{"compound": "pre-reaction complex for the gas-phase abstraction reaction RuCl4 + CH3 → RuCl3 + CH3Cl", "system": "doublet", "method": "PBE0-D3(BJ)//ωB97X-D3(BJ)", "remark": "not checked against measurements; a ground state's spin is unsure", "298 K enthalpy referenced to the isolated reactants [kJ mol⁻¹]": -106.1}
{"compound": "an N vacancy with added F near the interface of SiO2 on the polar faces of GaN", "system": "5.9 Å into the GaN from interface 2, the N face, (000-1), of GaN against SiO2", "method": "HSE", "remark": "one site in one model", "total spin magnetization in charge state +1 [Bohr magnetons]": 1, "minimum bond length at the F atom (F–Ga bond), charge state +1 [Å]": 2.046, "net atomic charge on the F atom from IAO population analysis, charge state +1 [e]": -0.42, "maximum Hirshfeld spin moment on a single atom (Ga), charge state +1 [Bohr magnetons]": 0.34}
{"compound": "amorphous InGaZnO4 with 6.9 OH per nm²", "system": "loss peak (mostly the O-H stretch of weakly hydrogen-bonded OH bonded to Ga) in the infrared difference spectrum (after less before, reacting groups only, field normal to the surface, 20 cm-1 line width) of the step O-H* + O-AlMe2* → (O)2AlMe* + CH4 (earlier: AlMe3 monomer binds at O-H and loses Me as CH4), 1.2 nm² cell", "method": "r2SCAN+rVV10", "remark": "not checked against measurements; one small patch, and a learned potential made the glass; noisy force constants; the product may have lower forms", "infrared (IR) absorption intensity lost per simulation cell, as for one line of the same height [km/mol]": 17}
{"compound": "clean β-Si3N4(0001) slab", "system": "intact adsorbed HCOOH, coverage 0.67 per nm²", "method": "r2SCAN on r2SCAN+rVV10 geometries", "remark": "the surface is metastable, as it has a lower form; at best metastable, as a reacted form is lower", "ΔE_vac (adsorbate-covered minus adsorbate-free surface) [eV]": 0.04}
{"compound": "freestanding ZrO2 membrane with (-111) faces and 6 cation layers, derived from the monoclinic P21/c polymorph", "system": "bare, doped with 2 Dy for Zr and 1 O vacancy per 44 Å² cell, dopants in the second cation layer", "method": "r2SCAN+rVV10", "remark": "not checked against measurements; includes a move of the O vacancy to the surface", "average effective coordination number of Dy": 7.1, "mean distance from Dy to its bonded neighbours [Å]": 2.296, "average atoms-in-molecules (AIM) charge on dysprosium [e]": 2.12, "shortest Dy–Dy distance [Å]": 3.65, "minimum distance between Dy and the oxygen vacancy [Å]": 4.58, "average change in host bond vectors far from the dopant sites [Å]": 0.09}
{"compound": "amorphous ternary oxide containing indium and zinc in a mole ratio of 2 to 1", "system": "In atom (with a share of the trapped electrons; neighbours O at 2.13, 2.15, 2.18 and 2.20 Å; nearest metal In at 2.81 Å; 4.08 Å from the defect) at interstitial H (charge -1; as a hydroxyl; nearest metals In at 2.4 Å, In at 2.5 Å, In at 2.6 Å, Zn at 2.6 Å and In at 2.9 Å)", "method": "LAK ΔSCF on r2SCAN geometries", "remark": "not checked against measurements; a learned potential made the glass; the structure isn't a minimum in HSE06; it may ionize in a larger cell; metals trap two of the electrons, and in HSE06 such forms are almost never as stable as charge +1; includes a lasting rearrangement of the glass; without the cell's charged background, about 0.2 eV higher per unit of positive charge", "In 3d BE shift vs. mean In BE of the defect-free film [eV]": -0.58}
{"compound": "wurtzite GaN", "system": "substitutional Ge impurity at the Ga site next to a substitutional Mn impurity at the Ga site, charge 0, spin 5/2, about C1 symmetry, nucleus: Ga with 4 N at 1.90 to 1.96 Å, 3.18 Å from the atom with the most spin", "method": "PBEsol on HSE06 geometries", "CQ(⁶⁹Ga) [MHz]": -11.2, "local spin population from Voronoi analysis [electrons]": 0.015}
{"compound": "gas-phase reaction Hf(CH3O)(MeCp)2(CH3) + HOSiH2OSiH2OH → Hf(OSiH2OSiH2OH)(CH3O)(MeCp)(CH3) + MeCpH", "system": "path: direct proton transfer from the second OH; second reactant: a molecular model of a pair of neighbouring silanols; surface modeled: silica; MeCpH: 1-methylcyclopentadiene", "method": "ωB97M-V//ωB97X-D3(BJ)", "remark": "not checked against measurements; part of the path wasn't followed, so the barrier may be higher", "enthalpy of the singlet transition state for step 1 of 2 relative to the separated reactants at 298 K [kJ mol⁻¹]": 30.1}
{"compound": "the reaction SiH2I2* → SiHI2* + H* on Si-terminated tetragonal MoSi2(112) precovered with 1.8 C6H6 per nm²", "system": "1.65 nm² cell", "method": "harmonic transition-state theory on rev-vdW-DF2", "remark": "this method missed its lab check on clean surfaces' barriers; an adsorbed state may be short-lived", "log10 kb (s⁻¹ per site, unit coverages) at 300 °C": 2.2}
{"compound": "layered hexagonal (held flat) ZnO with Na on 25% of the cation sites and Al on 25% of the cation sites", "system": "stress-free, one quasi-random Zn24Na12Al12O48 cell", "method": "r²SCAN", "remark": "the same calculation in HSE06 missed its lab check", "calculated bandgap (counting any defect levels) [eV]": 1.45}
{"compound": "F diffusion along the Rh(111)/Al-terminated α-Al2O3(0001) coincidence interface", "system": "matched at 3:1 surface cells, rotated by 30°, Al2O3 strained by -2.2% and -2.2%", "method": "r²SCAN", "remark": "this method missed its lab check; an idealized interface; some host atoms leave their sites in the lowest form; the cell's two interfaces act on each other across the thin layer", "minimum activation energy over directions, referenced to bulk diffusion [eV]": -0.33, "minimum Qgb plus segregation energy, relative to lattice diffusion [eV]": -2.99}
{"compound": "a shorted capacitor of polar (Pca21) Hf0.5Zr0.5O2 (001) between Ti-ended TiN(111) electrodes", "system": "8 cation planes thick, ordered alloy, rock-salt TiN strained to fit the film, single domain, polarization counted from cubic fluorite, with Ga in place of all the outermost cations and 1/2 O removed for each outermost cation at its top interface", "method": "r2SCAN+rVV10", "remark": "not checked against measurements; an interface reacted", "ΦBn(P↑) − ΦBn(P↓), averaged over both interfaces [eV]": 0.03, "excess energy of the P↑ state over the P↓ state [J m-2]": -0.89, "first-order offset voltage applied to the top electrode to make Pup and P_down equally stable [V]": 0.96}
{"compound": "C", "space_group": "Fd-3m", "system": "B–vacancy pair, net spin 1 μB at charge -2 and 0 μB at charge -3", "method": "HSE", "remark": "the pair isn't bound at some charges; an unsure charge correction; such values missed their lab check", "Franck–Condon shift dFC in charge state -2, from the geometry of charge state -3 [eV]": 0.20, "mean number of phonons emitted (Huang–Rhys factor) on relaxing in charge state -2 from the charge -3 geometry": 3.3, "energy of the effective phonon mode at charge -2, 1D configuration coordinate for the -2/-3 transition [meV]": 61, "Franck–Condon shift dFC in charge state -3, from the geometry of charge state -2 [eV]": 0.18, "mean number of phonons emitted (Huang–Rhys factor) on relaxing in charge state -3 from the charge -2 geometry": 3.2, "energy of the effective phonon mode at charge -3, 1D configuration coordinate for the -2/-3 transition [meV]": 58}
{"compound": "4H-SiC (P63mc) with Al on 0.781% of the C sites (3.8×10²⁰ cm⁻³)", "system": "periodic array of neutral dopants, site beside 4 Si (quasi-cubic), at the undoped r2SCAN lattice, site symmetry 3m, no spin-orbit coupling", "method": "TASK on r2SCAN geometries", "remark": "not checked against measurements; another form is close in energy, and other methods may prefer it", "percentage contribution of aluminum to the conduction band minimum (CBM) [%]": 0.7, "energy of the minority-spin conduction band edge relative to the majority-spin edge [eV]": 0.009}
{"compound": "NH-terminated TiN(111) (1 ML of NH on the sites of the next N layer)", "system": "surface Ti atom (bonded to 3 N, and to 2 F of the adsorbate; 1.0 Å above the adsorbate-free surface's top heavy atom) beside reacted F2 (split into 2 × F (on Ti)), coverage 1.08 per nm²", "method": "r2SCAN on r2SCAN+rVV10 geometries", "remark": "an idealized termination; other products may be lower", "Bader atomic charge q(Ti) in the electronic ground state [e]": 2.24, "final-state partial charge on Ti from Bader analysis, including the charge of the core hole [e]": 1.91}
{"compound": "amorphous In-Ga-Zn oxide (In:Ga:Zn = 4:2:3)", "system": "metal with a share of the trapped electrons at an O vacancy holding one H (charge -1; with two electrons trapped on metals)", "method": "HSE06 on r2SCAN geometries", "remark": "such values missed their lab check; a learned potential made the glass; most sites may ionize in a larger cell; most sites are probably less stable than at charge +1", "average absolute value of e²qQ/h (C_Q) for ⁶⁷Zn at 5 such sites occupied by zinc [MHz]": 16.8, "smallest absolute ⁶⁷Zn quadrupole coupling constant C_Q among 5 sites occupied by Zn [MHz]": 12.1, "maximum magnitude of the ⁶⁷Zn quadrupolar coupling constant C_Q over 5 sites where that atom is Zn [MHz]": 27.3, "1σ dispersion in the magnitude of C_Q (e²qQ/h) for ⁶⁷Zn over 5 zinc sites [MHz]": 6.1}
{"compound": "N diffusion along the coincidence interface of Cu(111) with N-terminated wurtzite AlN(000-1)", "system": "matched at 13:9 surface cells, rotated by 13.9°, AlN strained by -2.2% and -2.2%", "method": "RPBE", "remark": "the same calculation in r2SCAN missed its lab check; an idealized interface; the cell's two interfaces act on each other across the thin layer", "E_seg relative to the most stable bulk Cu site (negative = bound) [eV]": -0.51}
{"compound": "AlH3Cl* → AlH2Cl* + H* over the clean Al-terminated D023-ZrAl3(110) surface", "method": "rev-vdW-DF2", "remark": "this method missed its lab check", "ETS − EIS, with the adsorbed reactant as initial state [eV]": 0.07}
{"compound": "V_N + 2H defect close to the Si3N4/Si(001) interface", "system": "0.3 Å into the amorphous Si3N4 from interface 1", "method": "r²SCAN", "remark": "one site in one model; one charge is only metastable; the glass itself may hold the carrier; the passivant doesn't stay bonded at the defect; the same calculation in HSE06 missed its lab check", "ε(+3/+2) − E_VBM, Si [eV]": -0.37, "ε(+3/+1) − E_VBM, Si [eV]": -0.85}
{"compound": "regular Ga atom (as a self-trapping site) near the interface of amorphous Al2O3 on amorphous InGa3Zn2O8", "system": "1.1 Å into the amorphous InGa3Zn2O8 from interface 1, at a site bonded to 4 O", "method": "HISS", "remark": "one site in one model; shallow levels aren't counted", "only stable charge state within the gap of amorphous InGa3Zn2O8 [e]": 0.00}
{"compound": "elementary step CHCCHCHCHCCH* + * → CHCCHCHCHCC* + H* on Rh(100)", "method": "rev-vdW-DF2", "remark": "this method missed its lab check", "ETS − EIS, with the adsorbed reactant as initial state [eV]": 0.88}
{"compound": "2H-AlN", "system": "substitutional Zr impurity at the Al site next to a N self-interstitial, charge -1, spin 1/2, about C1 symmetry", "method": "DD-PBE0 on HSE06 geometries", "remark": "this charge is never the stable one", "total net spin on aluminum atoms [electrons]": 0.07, "total net spin on nitrogen atoms [electrons]": 0.94, "total net spin on zirconium atoms [electrons]": -0.01}
{"compound": "amorphous In-Ga-Zn-O (In:Ga:Zn = 5:1:6)", "system": "O atom (bonded to 3 In and 1 Ga at 1.88 to 2.34 Å), defect-free, quenched sample 7", "method": "r²SCAN", "remark": "such values missed their lab check; a learned potential made the glass", "¹⁷O quadrupole coupling C_Q (eQV_zz/h) [MHz]": 3.57, "quadrupolar asymmetry parameter ηQ": 0.55}
{"compound": "CH3CH(CH3)OH on CH2CHCH2-precovered Mo(110) (2.7 CH2CHCH2/nm²)", "system": "1.12 nm² cell", "method": "rev-vdW-DF2", "total net Bader charge summed over the adsorbate atoms [e]": -0.06, "Δφ on adsorption [eV]": -0.47, "wavenumber of the stiffest harmonic adsorbate mode [1/cm]": 3380}
{"compound": "near-interfacial V_O defect containing 2 added H atoms, a-Hf0.5Zr0.5O2 on a-SiO2", "system": "1.2 Å into the amorphous Hf0.5Zr0.5O2 from interface 1", "method": "r²SCAN", "remark": "one site in one model; a metastable level in HSE06; the passivant doesn't stay bonded at the defect; a nearby site is lower; a lower state of another sort isn't counted; its depth differs with its charge; the same calculation in HSE06 missed its lab check", "(+4/+3) charge transition level above the a-Hf0.5Zr0.5O2 VBM [eV]": 3.47}
{"compound": "polar orthorhombic HfO2", "space_group": "Pca21", "system": "substitutional Sr impurity at the Hf site, net spin 1 μB at charge -1 and 0 μB at charge -2", "method": "DD-r2SCAN", "remark": "one charge is never the lowest (negative U); from an extrapolated curve; such barriers missed their lab check, and real ones can be far lower", "electron capture barrier Eb (classical, CCD, initial charge state q = -1) [eV]": 1.77, "Eb (Marcus), electron capture, q = -1 [eV]": 2.48, "classical hole trapping barrier from configuration-coordinate potential energy curves, defect charge -2 before capture [eV]": 0.01, "nonradiative hole capture barrier in the Marcus approximation, charge state -2 before capture [eV]": 0.00}
{"compound": "H/Si(110) at a coverage of one H on every top-layer Si atom", "system": "etch step (*Si)(*SiH)2Si(OCH3) + H2O(g) → (*Si)(*SiH)Si(OCH3)(OH) + *SiH2 (H2O breaking the Si-Si chain bond), 1.25 nm² cell", "method": "transition-state theory on r2SCAN+rVV10", "remark": "this method missed its lab check on barriers", "common logarithm of the rate in s⁻¹ per empty site for crossing the barrier from the gas at 1 Torr and 25 °C": -27.3, "common logarithm of the rate in s⁻¹ per empty site for crossing the barrier from the gas at 1 Torr and 250 °C": -14.6, "common logarithm of the rate in s⁻¹ per empty site for crossing the barrier from the gas at 1 Torr and 600 °C": -7.7, "common logarithm of the rate coefficient in s⁻¹ for crossing the barrier from the adsorbed state at 25 °C": -21.1, "common logarithm of the rate coefficient in s⁻¹ for crossing the barrier from the adsorbed state at 250 °C": -7.3}
{"compound": "short-circuited ZrN(111)/Zn0.67Mg0.33O(0001)/ZrN(111) capacitor with a wurtzite film and N-terminated electrodes", "system": "8 cation planes thick, ordered alloy with zigzag chains of the rarer cation, rock-salt ZrN strained to fit the film, abrupt single-domain model, at the interface that the polarization points toward", "method": "r2SCAN+rVV10", "remark": "not checked against measurements; an electrode reconstructed", "2D density of Zn(film)···Zr(electrode) close contacts [per nm²]": 22.0, "length of the shortest contact between zinc in the film and zirconium in the electrode [Å]": 3.48, "average Zn(film)–Zr(electrode) contact distance [Å]": 3.49, "2D density of Mg(film)···Zr(electrode) close contacts [per nm²]": 11.0, "length of the shortest contact between magnesium in the film and zirconium in the electrode [Å]": 3.54, "average Mg(film)–Zr(electrode) contact distance [Å]": 3.55}
{"compound": "amorphous In-Ga-Zn-O (In:Ga:Zn = 2:3:1)", "system": "O atom (bonded to 2 Ga and 1 Zn; 2.45 Å from the defect) at an O vacancy holding one H (charge -1; as H on metal; the missing O was bonded to 1 In, 2 Ga and 1 Zn; nearest metals In at 1.6 Å, Ga at 2.0 Å, Ga at 2.1 Å, Zn at 2.7 Å and Ga at 3.5 Å)", "method": "r²SCAN", "remark": "such values missed their lab check; a learned potential made the glass; it may ionize in a larger cell; metals trap two of the electrons, and in HSE06 such forms are almost never as stable as charge +1", "¹⁷O quadrupole coupling C_Q (eQV_zz/h) [MHz]": 4.75, "quadrupolar asymmetry parameter ηQ": 0.31}
{"compound": "RuO4* dissociation to RuO3* + O* on the RuAl(110) surface exposing both Al and Ru", "method": "harmonic transition-state theory on rev-vdW-DF2", "remark": "this method missed its lab check on barriers; it probably has a faster way to split; further bonds break past the saddle", "lg(k_fwd/s⁻¹) at 200 °C": 10.1, "lg(k_fwd/s⁻¹) at 300 °C": 10.7, "lg(k_fwd/s⁻¹) at 400 °C": 11.2, "log10 kb (s⁻¹ per site, unit coverages) at 300 °C": 9.1, "base-10 logarithm of the reactive sticking coefficient at 300 °C": 0.0}
{"compound": "amorphous In-Ga-Zn-O (In:Ga:Zn = 4:1:1)", "system": "O atom (bonded to 4 In; 3.31 Å from the defect) at an O vacancy (charge +2; the missing O was bonded to 2 In and 1 Ga; nearest metals Ga at 2.2 Å, In at 2.3 Å, In at 2.4 Å, Zn at 3.0 Å and In at 3.0 Å)", "method": "HSE06 on r2SCAN geometries", "remark": "such values missed their lab check; a learned potential made the glass; includes a lasting rearrangement of the glass", "¹⁷O quadrupole coupling C_Q (eQV_zz/h) [MHz]": -2.32}
{"compound": "amorphous In-Ga-Zn-O (In:Ga:Zn = 3:1:1)", "system": "O atom (neighbours In at 2.01 Å (which has 4 O), In at 2.14 Å (5 O), In at 2.24 Å (6 O); 2.52 Å from the defect) at an O vacancy (charge 0; the missing O was bonded to 2 In and 1 Ga; nearest metals In at 1.6 Å, Ga at 1.7 Å, In at 2.2 Å, In at 3.1 Å and Zn at 3.5 Å)", "method": "r2SCAN ΔSCF", "remark": "not checked against measurements; a learned potential made the glass", "O 1s BE shift vs. mean O BE of the defect-free film [eV]": 0.01}